First-principles data

formula & case & theory & remark & E$_⊥$ in the film (normal to the film plane, negative if opposing P) [MV/cm] \\
\hline
a shorted capacitor of polar (Pca21) Hf0.5Zr0.5O2 (111) between Mo(111) electrodes & 6 cation planes thick, ordered alloy, bcc Mo strained to fit the film, abrupt single-domain model, polarization counted from cubic fluorite & LDA on r2SCAN+rVV10 geometries & not checked against measurements; the electrode is strained by up to 7.2% & 1.6 \\